crystal	space group	case	functional	remark	result
DyCoSi	Pnma	-	r²SCAN	The state that began with all its spins parallel has moments of quite other sizes, and lies 31 meV per spin above this order in r2SCAN, which is far less than in the model. So its spins don't follow the model, and none of these values can be relied on	magnon velocity (minimum) 23 km s⁻¹
Sr5PtIn2	Pbam	-	r²SCAN	-	EFG tensor eigenvalue V_zz for Pt -10.3 ×10²¹ V/m²; asymmetry parameter of the electric field gradient at Pt 0.00
SrIr2GeAs	I4mm	193Ir Mössbauer spectrum	r²SCAN	-	quadrupole splitting ΔE_Q of Ir 0.92 mm/s; EFG tensor eigenvalue V_zz for Ir 5.92 ×10²¹ V/m²; asymmetry parameter of the electric field gradient at Ir 0.26
Pd3CuAu	C2/c	197Au Mössbauer spectrum	r²SCAN	-	quadrupole splitting ΔE_Q of Au -0.57 mm/s; EFG tensor eigenvalue V_zz for Au -5.25 ×10²¹ V/m²; asymmetry parameter of the electric field gradient at Au 0.34
Hg(NO3)(OH) (mercury(II) hydroxide nitrate)	P2_1/c	Eu(Hg), in equilibrium with the phases into which the crystal would decompose	r²SCAN+rVV10 with HSE06 band edges	-	formation energy with the Fermi level at midgap 0.50 eV
Cr2Pt9Sb	P4/mmm	-	r²SCAN	-	EFG tensor eigenvalue V_zz for Cr -0.01 ×10²¹ V/m²
NiIr3	Pmmm	-	r²SCAN with spin–orbit coupling	-	μ_orb of Ni (spins ∥ c) 0.013 μ_B; nickel orbital moment m_orb for S ∥ a -0.013 μ_B
Bi3O2S3	I4/mmm	electron carriers	r²SCAN with spin–orbit coupling	The undoped crystal's own electrons and holes change the coefficient by 10 μV/K or more up to 10¹⁹ per cm³ at 300 K, up to 10¹⁹ at 600 K and up to 10²⁰ at 900 K, and the second set's often at heavier doping and lower temperature too. Those values hang on the gap, and on giving electrons and holes the same relaxation time. r2SCAN usually makes a gap too narrow. HSE06 gives these bands a gap of 0.36 eV	peak τ-scaled power factor σS²/τ at 900 K under the constraint abs(S) ≥ 100 μV K⁻¹ 19 ×10¹⁰ W/(m K² s)